DFT results

At the HSE06-D3(BJ)//r²SCAN+rVV10 level, the reaction Sb (adatom) + Si (top layer) → Sb (top layer) + Si (adatom) (incorporation of an adatom) on clean Si(001)-2×1, strained by +3.0% in its plane (2.51 nm² supercell) (remark: not checked against measurements; a bare dimer is flat rather than buckled in some state; on this stretched face a flat dimer may be lower) shows an incorporation energy (negative if favourable) of -0.25 eV.
According to rev-vdW-DF2//r²SCAN+rVV10, the reaction C (adatom) + Si (top layer) → C (top layer) + Si (adatom) (incorporation of an adatom) on clean Si(001)-(2×1) under +3.0% biaxial strain (2.51 nm² surface cell) (remark: not checked against measurements) has an E_inc (negative = favorable) of -0.57 eV.